First-principles data

Formula; Space group; Functional; Result
RuRh2Pd2; P-3m1, no. 164; r2SCAN meta-GGA; resistivity times mean free path along worst axis 13.7 ×10⁻¹⁶ Ω m²
BaSO3; P21/m, no. 11; r2SCAN meta-GGA; "field gradient Vzz (Ba) -5.38 ×10²¹ V/m²; field gradient's asymmetry (Ba) 0.25; quadrupole coupling size (Ba) 30.7 MHz; highest NQR line (Ba) 15.5 MHz; field gradient Vzz (S) -20.0 ×10²¹ V/m²; field gradient's asymmetry (S) 0.01"
RbSrSb; Pnma; r2SCAN+rVV10; distance to the next valence band 0.00 eV
Rb4PdO4; C2/m, no. 12; r2SCAN meta-GGA; volume 21 Å³ per atom
Ag2SnAsTe4; P2/m, no. 10; r2SCAN+rVV10; "plasma frequency 3.69 eV; rms Fermi velocity 8.24 ×10⁵ m/s; resistivity times mean free path 30.9 ×10⁻¹⁶ Ω m²; lowest plasma frequency 3.45 eV; highest plasma frequency 3.90 eV; resistivity times mean free path along best axis 28.5 ×10⁻¹⁶ Ω m²"
Ba2TeO5; C2/c; r2SCAN meta-GGA; distance to the next valence band 0.00 eV
KScSiSe4; P21/m, no. 11; r2SCAN+rVV10; "hole mass (along b) 0.35 m_e; hole mass (at 16° from the normal to the ab plane) 6.5 m_e; hole mass (at 16° from a) 8.3 m_e"
In5Bi3; I4/mcm, no. 140; r2SCAN+rVV10; formation energy 0.0 eV per atom
CsRb2Ag3Sb2; R-3m, no. 166; r2SCAN+rVV10; "nearest neighbours (Ag–Sb) 2.70 Å; nearest neighbours (Rb–Sb) 3.68 Å; nearest neighbours (Cs–Sb) 4.11 Å"
La2NiGa3; Cm, no. 8; r2SCAN meta-GGA; "electrons per atom (filled shells, Ga 4s) 1.1; band centre from the Fermi level (filled shells, Ga 4s) -6.20 eV; electrons per atom (filled shells, Ga 4p) 2.1; band centre from the Fermi level (filled shells, Ga 4p) -2.23 eV"
La2CeCuS5; Cmc21; r2SCAN meta-GGA; "plasma frequency 0.91 eV; rms Fermi velocity 1.41 ×10⁵ m/s; resistivity times mean free path 190 ×10⁻¹⁶ Ω m²; lowest plasma frequency 0.68 eV; highest plasma frequency 1.02 eV; resistivity times mean free path along best axis 132 ×10⁻¹⁶ Ω m²"
NiZnGe; P4/nmm; r2SCAN meta-GGA; "wavelength (dip in reflectance) 420 nm; reflectance (dip in reflectance) 39 %"
paralaurionite (Pb(OH)Cl); -; r2SCAN+rVV10; mean electron effective mass 0.46 electron masses
ThPb3; Pm-3m, no. 221; r2SCAN meta-GGA; "colour CIELAB (L*) 85; colour CIELAB (a*) 3; colour CIELAB (b*) -1; colour CIELAB (C*) 3"
Ti8MnGa2; Immm; r2SCAN meta-GGA; "elastic constant (C44) 54.7 GPa; elastic constant (C55) 71.1 GPa; elastic constant (C66) 62.8 GPa"
Zr5Sn3Ge; P63/mcm, no. 193; r2SCAN meta-GGA; "nearest neighbours (Zr–Ge) 2.72 Å; nearest neighbours (Zr–Zr) 2.95 Å; nearest neighbours (Zr–Sn) 2.99 Å"